Computed values

1. Ag2HgSiSe2Te2 in C2, No. 5, Ag_i^× defect, relative to the pure elements, supercell of 32 atoms: GGA-PBEsol (remark: doubtful) energy of formation 0.84 eV